Calculated properties

We ran DFT (PBE) on orthorhombic Ni3CoSi8 [Pmmm] (biaxially strained by -2% in the (001) plane) (remark: without LO-TO splitting) and found that its highest optical phonon frequency at Γ is 443 1/cm.
We ran PW91 on rock salt ZrN [Fm-3m] (remark: without LO-TO splitting) and found that its highest optical phonon frequency at Γ is 476 1/cm.
We ran DFT (PBE) on GeTiO4 [F-43m] (-4.5% biaxial strain in the (001) plane, other dimensions held) (remark: without LO-TO splitting) and found that its highest optical phonon frequency at Γ is 1140 1/cm.
We ran MACE-MPA-0 (machine-learned potential) on tetragonal LaSi2TaO8 [I-4m2] (remark: without LO-TO splitting) and found that its highest optical phonon frequency at Γ is 1001 1/cm.